{"formula": "Ga2AsBi", "sg": "I-42d", "xc": "MACE-MPA-0 (machine-learned potential)", "volume per atom [Å3/atom]": 28.1}
{"formula": "Zn5Cd2Te7", "sg": "No. 160", "case": "+0.5% isotropic strain within the (0001) plane", "xc": "r2SCAN", "elastic strain energy [meV/atom]": 0.345, "average in-plane normal stress (+ tensile, − compressive) [GPa]": 0.445}
{"formula": "rock salt uranium monoarsenide", "xc": "SevenNet-l3i5 (machine-learned potential)", "bulk modulus B [GPa]": 91, "lab value": "bulk modulus 90 GPa"}
{"formula": "SnGe2SiO8", "sg": "Cmmm", "case": "+1.6% uniaxial strain along [010], other dimensions held", "xc": "rigid-ion Morse (force field)", "elastic strain energy [meV/atom]": 3.378, "σ (uniaxial, tension positive) [GPa]": 6.752}
{"formula": "AlGa2P3", "sg": "No. 8", "case": "Cm ordering, 44% unlike pairs", "xc": "PBEsol", "volume per atom [Å3/atom]": 20.2}
{"formula": "fcc Rn", "xc": "r2SCAN+D3(BJ)", "strong optical absorption onset E_onset at 10 μm⁻¹ [eV]": 6.313, "R(589 nm) [%]": 5.913, "refractive index at 589 nm": 1.643, "absorption index k at 589 nm": 0.000, "refractive index at 193 nm": 2.048, "absorption index k at 193 nm": 0.167}
{"formula": "In3Ga2BP6", "sg": "P3m1", "xc": "PBEsol", "calculated E_gap [eV]": 0.00}
{"formula": "CdI2-type SiS2", "sg": "P-3m1", "case": "+2.25% shear strain between [0001] and [11-20]", "xc": "r2SCANh", "calculated E_gap [eV]": 2.27}
{"formula": "FeRbCl3", "sg": "No. 221", "case": "ε_[001] = -1.5%, uniaxial", "xc": "PET-OMat-S (machine-learned potential)", "elastic strain energy [meV/atom]": 0.551, "σ (uniaxial, tension positive) [GPa]": -0.486}
{"formula": "Pt2VTa5", "sg": "No. 115", "case": "ferromagnetic (100) sheets with alternating magnetization", "xc": "PBEsol", "magnetic moment per atom [μB/atom]": 0.00}
{"formula": "PdPt2TeSe5", "sg": "No. 8", "xc": "PBEsol+SOC", "remark": "doubtful", "average DOS within approximately ±0.2 eV of the Fermi level [states/eV per atom]": 0.315}
{"formula": "Fe2NiB2", "sg": "P4/mbm", "xc": "SevenNet-0 (machine-learned potential)", "elastic constant C44 [GPa]": 130.8, "isotropic Poisson ratio (VRH)": 0.321, "isotropic aggregate VP [km/s]": 7.299, "isotropic aggregate VS [km/s]": 3.746, "θD from the mean sound velocity [K]": 612.1}
{"formula": "CuAu3Sc4", "sg": "No. 123", "case": "+0.75% isotropic strain within the (001) plane", "xc": "vdW-DF-cx", "average DOS within approximately ±0.2 eV of the Fermi level [states/eV per atom]": 0.759}
{"formula": "Fr2TeCl6", "sg": "No. 225", "xc": "WC", "average electron effective mass [m₀]": 0.79}
{"formula": "GaZn2AgO4", "sg": "No. 121", "xc": "SevenNet-0 (machine-learned potential)", "remark": "without LO-TO splitting", "highest optical phonon frequency at Γ [cm⁻¹]": 601}
{"formula": "CuCl2 (cupric chloride)", "case": "freestanding sheet, uniaxially strained in-plane by +2.4%, normal to a shortest lattice vector", "xc": "r2SCAN", "remark": "doubtful", "calculated E_gap [eV]": 0.82}